First-principles data

* F-43m InP containing 6.1×10²⁰ cm⁻³ of Mn_In defects (3.12% of In sites), periodic array of neutral dopants, undoped r2SCAN+rVV10 lattice, site symmetry -43m, no SOC: DFT-r2SCAN (remark: not checked against measurements) mean energy of the minority-spin Mn d level in the conduction band (above the valence band edge) 2.06 eV, bottom of the minority-spin Mn d level in the conduction band (above the valence band edge) 1.82 eV, top of the minority-spin Mn d level in the conduction band (above the valence band edge) 2.83 eV, filling of the minority-spin Mn d level in the conduction band 0.0 %, share on Mn of the minority-spin Mn d level in the conduction band 53 %